Q: What does DFT-HSE06 give for ordered Ta$_{1.5}$Nb$_{1.5}$Co$_2$Cu in I4/mmm, no. 139?
A: The computed band gap is 0.00 eV.

Task: estimate the SCAN+rVV10 result for the neutral N vacancy ($\mathrm{V_{N}}$) (site 6 of 8) in ZnN$_6$ in C2, no. 5 (supercell of 42 atoms).
Answer: computed gap between filled and empty levels 1.400 eV

Q: What does DFT-PBEsol give for a neutral Hf vacancy in a sheet of Hf2TiTe6 (27-atom cell, from the pure elements)?
A: The formation energy is 4.34 eV.

Task: estimate the r2SCAN+SOC result for the neutral As vacancy ($\mathrm{V_{As}}$) in Ti$_2$NAs in P6$_3$/mmc, no. 194 (32-atom supercell, elemental reference states) (remark: doubtful: it includes the strain energy of another functional's geometry).
Answer: formation energy 2.49 eV